| Formula | Case | Functional | Remark | Result |
|---|---|---|---|---|
| C2H5(a) → C2H4(a) + H(a) on the Ir(211) facet | - | harmonic transition-state theory on rev-vdW-DF2 | this method missed its lab check on barriers | log10 of the forward rate constant in s⁻¹ (200 °C) 10.4; log10 of the forward rate constant in s⁻¹ (300 °C) 10.9; log10 of the forward rate constant in s⁻¹ (400 °C) 11.3; log10 of the backward rate constant in s⁻¹ (300 °C, per site at unit coverages) 4.3 |
| the reaction Al(CH3)2I* → Al(CH3)I* + CH3* on Mo(111) | - | harmonic transition-state theory on RPBE//rev-vdW-DF2 | - | log10 of the forward rate constant in s⁻¹ (200 °C) 6.5; log10 of the forward rate constant in s⁻¹ (300 °C) 7.6; log10 of the forward rate constant in s⁻¹ (400 °C) 8.3; log10 of the backward rate constant in s⁻¹ (300 °C, per site at unit coverages) 8.0; log10 of the reaction probability per collision from the gas (300 °C) 0.0 |
| reaction Co(iPr-amd)2* → Co(CH3CH(CH3)NC(CH2)NCH(CH3)CH3)(iPr-amd)* + H* on Si-terminated CoSi2(111) | iPr-amd: N,N'-diisopropylacetamidinate | harmonic transition-state theory on RPBE//rev-vdW-DF2 | may be bound too weakly, as this method favours another spin; the reactant is unbound in this method, so this means little | log10 of the forward rate constant in s⁻¹ (200 °C) 3.4; log10 of the forward rate constant in s⁻¹ (300 °C) 5.0; log10 of the forward rate constant in s⁻¹ (400 °C) 6.1 |
| the reaction Mo(HCl)(NH2)Cl* → Mo(NH2)Cl* + HCl* on Mo/N-terminated β-Mo2N(001) | - | harmonic transition-state theory on RPBE//rev-vdW-DF2 | only an estimate, as no saddle converged | log10 of the forward rate constant in s⁻¹ (200 °C) 11.5; log10 of the forward rate constant in s⁻¹ (300 °C) 11.7; log10 of the forward rate constant in s⁻¹ (400 °C) 11.8 |
| surface reaction SiBr* + H* → HBr* + Si* on the Si-terminated tetragonal MoSi2(112) surface | - | harmonic transition-state theory on rev-vdW-DF2 | this method missed its lab check on barriers; the surface itself rearranges | log10 of the forward rate constant in s⁻¹ (200 °C, per site at unit coverages) -0.2; log10 of the forward rate constant in s⁻¹ (300 °C, per site at unit coverages) 2.1; log10 of the forward rate constant in s⁻¹ (400 °C, per site at unit coverages) 3.8 |
| decomposition of adsorbed CHCHCHC to adsorbed CHCHC and adsorbed CH on Al/Sc-terminated Al3Sc(111) | - | harmonic transition-state theory on optB88-vdW//rev-vdW-DF2 | the same calculation in rev-vdW-DF2 missed its lab check on barriers; a much lower path may exist | log10 of the forward rate constant in s⁻¹ (200 °C) -0.8; log10 of the forward rate constant in s⁻¹ (300 °C) 1.6; log10 of the forward rate constant in s⁻¹ (400 °C) 3.3; log10 of the backward rate constant in s⁻¹ (300 °C, per site at unit coverages) 5.0 |
| reaction Ru(CH3C(CH2)CC(CH2)CH3)(EtCp)* → Ru(EtCp)* + CH3C(CH2)CC(CH2)CH3* on Ru(10-11) | - | harmonic transition-state theory on RPBE//rev-vdW-DF2 | - | log10 of the forward rate constant in s⁻¹ (200 °C) 10.0; log10 of the forward rate constant in s⁻¹ (300 °C) 10.6; log10 of the forward rate constant in s⁻¹ (400 °C) 11.0; log10 of the backward rate constant in s⁻¹ (300 °C, per site at unit coverages) 0.2 |
| the reaction CO2* → CO* + O* on Si-terminated PtSi(011) (axes b < a < c) | - | harmonic transition-state theory on rev-vdW-DF2 | this method missed its lab check on barriers | log10 of the forward rate constant in s⁻¹ (200 °C) 10.2; log10 of the forward rate constant in s⁻¹ (300 °C) 10.8; log10 of the forward rate constant in s⁻¹ (400 °C) 11.3; log10 of the reaction probability per collision from the gas (300 °C) -1.1 |
| the reaction Al(CH3)I2* → AlI2* + CH3* on Al-terminated Al3Ti(110) | - | harmonic transition-state theory on optB88-vdW//rev-vdW-DF2 | the same calculation in rev-vdW-DF2 missed its lab check on barriers | log10 of the forward rate constant in s⁻¹ (200 °C) 8.8; log10 of the forward rate constant in s⁻¹ (300 °C) 9.3; log10 of the forward rate constant in s⁻¹ (400 °C) 9.7; log10 of the backward rate constant in s⁻¹ (300 °C, per site at unit coverages) 10.9; log10 of the reaction probability per collision from the gas (300 °C) 0.0 |
| the reaction acac* → CH3C(O)CC(CH3)O* + H* on Ru/Si-terminated CsCl-type RuSi(110) | acac: acetylacetonate | harmonic transition-state theory on rev-vdW-DF2 | this method missed its lab check on barriers | log10 of the forward rate constant in s⁻¹ (200 °C) 8.5; log10 of the forward rate constant in s⁻¹ (300 °C) 9.5; log10 of the forward rate constant in s⁻¹ (400 °C) 10.1; log10 of the backward rate constant in s⁻¹ (300 °C, per site at unit coverages) 7.4 |
| the reaction Me-amd* + NH3* → HMe-amd* + NH2* on Rh(111) | HMe-amd: N,N'-dimethylacetamidine, Me-amd: N,N'-dimethylacetamidinate | harmonic transition-state theory on optB88-vdW//rev-vdW-DF2 | the same calculation in rev-vdW-DF2 missed its lab check on barriers | log10 of the forward rate constant in s⁻¹ (200 °C, per site at unit coverages) 4.0; log10 of the forward rate constant in s⁻¹ (300 °C, per site at unit coverages) 5.1; log10 of the forward rate constant in s⁻¹ (400 °C, per site at unit coverages) 5.8; log10 of the backward rate constant in s⁻¹ (300 °C, per site at unit coverages) 10.0 |
| reaction Al(N(CH3)3)* → Al* + N(CH3)3* on Al-terminated γ-TiAl(110) | - | harmonic transition-state theory on rev-vdW-DF2 | this method missed its lab check on barriers | log10 of the forward rate constant in s⁻¹ (200 °C) 4.6; log10 of the forward rate constant in s⁻¹ (300 °C) 6.1; log10 of the forward rate constant in s⁻¹ (400 °C) 7.2; log10 of the backward rate constant in s⁻¹ (300 °C, per site at unit coverages) 8.1 |
| the reaction Ta(C2H5)(CH3)3Cl* → Ta(CH3)3Cl* + C2H5* on Al-terminated Al3Ta(110) | - | harmonic transition-state theory on r2SCAN+rVV10//rev-vdW-DF2 | the same calculation in rev-vdW-DF2 missed its lab check on barriers | log10 of the forward rate constant in s⁻¹ (200 °C) 8.6; log10 of the forward rate constant in s⁻¹ (300 °C) 9.3; log10 of the forward rate constant in s⁻¹ (400 °C) 9.8; log10 of the backward rate constant in s⁻¹ (300 °C, per site at unit coverages) -0.5 |
| W(CH3)4* → W(CH3)3* + CH3* on Si-terminated tetragonal WSi2(112) | - | harmonic transition-state theory on RPBE//rev-vdW-DF2 | no saddle, as the path falls straight to the products | log10 of the forward rate constant in s⁻¹ (200 °C) 12.2; log10 of the forward rate constant in s⁻¹ (300 °C) 12.3; log10 of the forward rate constant in s⁻¹ (400 °C) 12.4; log10 of the backward rate constant in s⁻¹ (300 °C, per site at unit coverages) -1.1 |
| reaction Co(iPr-dad)2* → Co(CH3CH(CH3)NCHCHNC(CH3)CH3)(iPr-dad)* + H* on Al/Co-terminated CoAl(110) | iPr-dad: 1,4-diisopropyl-1,4-diazabutadiene | harmonic transition-state theory on rev-vdW-DF2 | this method missed its lab check on barriers; the program warned about an electronic state | log10 of the forward rate constant in s⁻¹ (200 °C) 12.3; log10 of the forward rate constant in s⁻¹ (300 °C) 12.5; log10 of the forward rate constant in s⁻¹ (400 °C) 12.6; log10 of the backward rate constant in s⁻¹ (300 °C, per site at unit coverages) -9.1; log10 of the reaction probability per collision from the gas (300 °C) 0.0 |
| splitting of surface-bound Ta(HF)(NH)F3 into surface-bound Ta(NH)F3 and HF on the nitrogen-terminated (10-11) face of the epsilon phase of TaN | - | harmonic transition-state theory on rev-vdW-DF2 | this method missed its lab check on barriers; a reactant or product has no intact minimum | log10 of the forward rate constant in s⁻¹ (200 °C) 5.2; log10 of the forward rate constant in s⁻¹ (300 °C) 6.5; log10 of the forward rate constant in s⁻¹ (400 °C) 7.5 |
| the reaction Ti(N(CH3)2)(NH2)* → Ti(N(CH3)2)* + NH2* on N/Ti-terminated TiN(100) | - | harmonic transition-state theory on r2SCAN+rVV10//rev-vdW-DF2 | the same calculation in rev-vdW-DF2 missed its lab check on barriers; the saddle has no imaginary mode on a rigid slab | log10 of the forward rate constant in s⁻¹ (200 °C) -9.0; log10 of the forward rate constant in s⁻¹ (300 °C) -5.2; log10 of the forward rate constant in s⁻¹ (400 °C) -2.6; log10 of the backward rate constant in s⁻¹ (300 °C, per site at unit coverages) 10.2 |
| SiClI3(ads) → SiI3(ads) + Cl(ads) on TiSi(210) (Si termination, b < c < a setting) | - | harmonic transition-state theory on rev-vdW-DF2 | this method missed its lab check on barriers; an adsorbate has partly split; an earlier saddle may be higher; it probably has a faster way to split; no saddle was found on the path | log10 of the forward rate constant in s⁻¹ (200 °C) 13.0; log10 of the forward rate constant in s⁻¹ (300 °C) 13.1; log10 of the forward rate constant in s⁻¹ (400 °C) 13.1; log10 of the backward rate constant in s⁻¹ (300 °C, per site at unit coverages) 7.3 |
| reaction dmap* + H2O* → Hdmap* + OH* on Ni(111) | Hdmap: 1-dimethylamino-2-propanol, dmap: 1-dimethylamino-2-propoxide | harmonic transition-state theory on optB88-vdW//rev-vdW-DF2 | the same calculation in rev-vdW-DF2 missed its lab check on barriers | log10 of the forward rate constant in s⁻¹ (200 °C, per site at unit coverages) 7.2; log10 of the forward rate constant in s⁻¹ (300 °C, per site at unit coverages) 7.9; log10 of the forward rate constant in s⁻¹ (400 °C, per site at unit coverages) 8.4; log10 of the backward rate constant in s⁻¹ (300 °C, per site at unit coverages) 11.4 |
| reaction cyclo[CCCHCHCH]* → CCHCHCHC* on Si-terminated ZrSi2(021) (axes c < a < b) | - | harmonic transition-state theory on RPBE//rev-vdW-DF2 | the saddle has no imaginary mode on a rigid slab | log10 of the forward rate constant in s⁻¹ (200 °C) 1.4; log10 of the forward rate constant in s⁻¹ (300 °C) 3.4; log10 of the forward rate constant in s⁻¹ (400 °C) 4.9; log10 of the backward rate constant in s⁻¹ (300 °C) 9.3 |
| the reaction PH3* → PH2* + H* on Si-terminated NiSi2(111) | - | harmonic transition-state theory on RPBE//rev-vdW-DF2 | - | log10 of the forward rate constant in s⁻¹ (200 °C) 9.3; log10 of the forward rate constant in s⁻¹ (300 °C) 9.8; log10 of the forward rate constant in s⁻¹ (400 °C) 10.1; log10 of the backward rate constant in s⁻¹ (300 °C, per site at unit coverages) 3.9; log10 of the reaction probability per collision from the gas (300 °C) -6.5 |
| CHCHCCH* → CHCHC* + CH* on Al-terminated θ-CuAl2(001) | - | harmonic transition-state theory on RPBE//rev-vdW-DF2 | - | log10 of the forward rate constant in s⁻¹ (200 °C) -1.5; log10 of the forward rate constant in s⁻¹ (300 °C) 1.0; log10 of the forward rate constant in s⁻¹ (400 °C) 2.7; log10 of the backward rate constant in s⁻¹ (300 °C, per site at unit coverages) -3.2 |
| H-elimination step cyclo[C(CHCH3)CHCHCHCH]* → cyclo[C(CCH3)CHCHCHCH]* + H* on a NiAl(110) slab with Al/Ni termination | - | harmonic transition-state theory on r2SCAN+rVV10//rev-vdW-DF2 | the same calculation in rev-vdW-DF2 missed its lab check on barriers | log10 of the forward rate constant in s⁻¹ (200 °C) 2.6; log10 of the forward rate constant in s⁻¹ (300 °C) 4.5; log10 of the forward rate constant in s⁻¹ (400 °C) 5.8; log10 of the backward rate constant in s⁻¹ (300 °C, per site at unit coverages) 7.0; log10 of the reaction probability per collision from the gas (300 °C) -0.4 |
| CH3CH2CH3* dissociation to CH3CHCH3* + H* on the NiSi(111) surface exposing both Ni and Si | - | harmonic transition-state theory on rev-vdW-DF2 | this method missed its lab check on barriers | log10 of the forward rate constant in s⁻¹ (200 °C) 1.5; log10 of the forward rate constant in s⁻¹ (300 °C) 3.3; log10 of the forward rate constant in s⁻¹ (400 °C) 4.6; log10 of the backward rate constant in s⁻¹ (300 °C, per site at unit coverages) -3.6; log10 of the reaction probability per collision from the gas (300 °C) -9.0 |
| reaction Ni(CH3CH(CH2)NCHCHNCH(CH3)CH3)(iPr-dad)* → Ni(iPr-dad)* + CH3CH(CH2)NCHCHNCH(CH3)CH3* on Ni-terminated δ-Ni2Si(100) (axes b < a < c) | iPr-dad: 1,4-diisopropyl-1,4-diazabutadiene | harmonic transition-state theory on rev-vdW-DF2 | this method missed its lab check on barriers; the barrier may be too low, as DFT didn't follow the whole path | log10 of the forward rate constant in s⁻¹ (200 °C) 10.0; log10 of the forward rate constant in s⁻¹ (300 °C) 10.7; log10 of the forward rate constant in s⁻¹ (400 °C) 11.2; log10 of the backward rate constant in s⁻¹ (300 °C, per site at unit coverages) 3.3 |
| the reaction SiBrCl2* → SiCl2* + Br* on Si-terminated Mo5Si3(110) | - | harmonic transition-state theory on r2SCAN+rVV10//rev-vdW-DF2 | the same calculation in rev-vdW-DF2 missed its lab check on barriers | log10 of the forward rate constant in s⁻¹ (200 °C) 10.4; log10 of the forward rate constant in s⁻¹ (300 °C) 10.8; log10 of the forward rate constant in s⁻¹ (400 °C) 11.1; log10 of the backward rate constant in s⁻¹ (300 °C, per site at unit coverages) 1.3 |
| dissociation of adsorbed PO into adsorbed O and P on Si-terminated NbSi2(10-12) | - | harmonic transition-state theory on rev-vdW-DF2 | this method missed its lab check on barriers | log10 of the forward rate constant in s⁻¹ (200 °C) 11.3; log10 of the forward rate constant in s⁻¹ (300 °C) 11.6; log10 of the forward rate constant in s⁻¹ (400 °C) 11.8 |
| reaction Al(CH3)2(Cp)* → Al(CH3)(Cp)* + CH3* on Al-terminated RuAl(100) | - | harmonic transition-state theory on rev-vdW-DF2 | this method missed its lab check on barriers | log10 of the forward rate constant in s⁻¹ (200 °C) 5.1; log10 of the forward rate constant in s⁻¹ (300 °C) 6.5; log10 of the forward rate constant in s⁻¹ (400 °C) 7.5; log10 of the backward rate constant in s⁻¹ (300 °C, per site at unit coverages) 6.9; log10 of the reaction probability per collision from the gas (300 °C) 0.0 |